a-SiO2 with a surface OH coverage of 4.1 per nm², tetrakis(ethylmethylamido)hafnium adsorbed, lateral cell area 1.45 nm², under 10 Pa of gas
functional: transition-state theory on ωB97M-V//r2SCAN+rVV10
remark: not checked against measurements; one patch of a glass that a learned potential made; the slab has a lower form
log10(θ) at adsorption-desorption equilibrium for the intact molecule, 250 °C, reactions ignored: -5.4